First-principles data

- rhombohedral MgHgSeTe in R3m, shear strain of +2.25% between the [11-20] and [0001] directions: PBEsol (remark: without LO-TO splitting) top optical phonon 249 cm-1